Compound; Symmetry; Case; Theory; Result; experimental value
orthorhombic Ga₅Ni₂La; Immm; (103)-oriented surface; RPBE; "hydrogen adsorption energy calculated with the RPBE functional -0.09 eV; sulfur adsorption energy calculated with the RPBE functional -1.28 eV; DFT-RPBE ΔΔE_ads(H − S) 1.19 eV"; -
monoclinic RbTaO3; C2/m; -; r2SCAN+rVV10; "volumetric mass density 6.36 g/cm³; E_hull (compound itself excluded from the hull) 11 meV atom⁻¹; atomization energy per atom 6.43 eV/atom"; -
tetragonal La₂PbTe₄; I-42d; -; r2SCAN+rVV10; "elongation of the Wulff shape 1; flatness of the minimum-surface-energy crystal shape 1.018; largest {hkl} Wulff area fraction 45 %; area-weighted mean surface energy from the Wulff construction 0.53 J/m2; ΔEf (5 nm particle) -1.315 eV/atom; Wulff shape sphericity Ψ 0.95"; -
cubic Ru₃Ta; Pm-3m; dilute Pt impurity; r2SCAN; "ΔH_sol(Pt) -1.17 eV; platinum solution energy E_sol at saturation -0.25 eV; V(cell with one Pt solute) − V(pristine cell) 1.1 Å^3"; -
orthorhombic B; Pnnm; -; HSE06; "computed minimum direct energy gap 2.38 eV; volumetric mass density 2.60 g/cm³; E_hull (compound itself excluded from the hull) 31 meV atom⁻¹"; band gap 2.1 eV (γ (orthorhombic)), density 2.544 g/cm³ (γ-B28)
orthorhombic Na₂SiO₃; Cmc2₁; -; HSE06; net magnetization 0.00 μB/atom; -
Sc15In16VS48; P1; -; HSE06+D3; atomic volume 22.2 A^3/atom; -
tetragonal HfBa₂O₄; I4/mmm; -; an optimally tuned hybrid (PBE-based, with a spin-orbit correction); excess of the minimum direct energy gap over Eg as predicted by the optimally tuned hybrid 0.14 eV; -
rhombohedral BiNd₃O₆; R-3; (21-31)-oriented surface; r2SCAN; surface energy 0.87 J/m2; -
orthorhombic ordered Hf₀.₅Ti₁.₅N; Amm2; N self-interstitial; r2SCAN; "binding energy Eb of one inserted N atom 2.93 eV; change in cell volume induced by one extra nitrogen atom 1.6 Å^3; ΔM_tot of the cell on adding one N atom 0.00 Bohr magnetons"; -
marcasite-type RuTe₂; -; (101)-oriented surface; r2SCAN; surface energy 0.74 J/m2; -
orthorhombic Ni₃W; Pmmn; -; r2SCAN; ΔE for the lowest-energy site swap of two unlike atoms 1.61 eV; -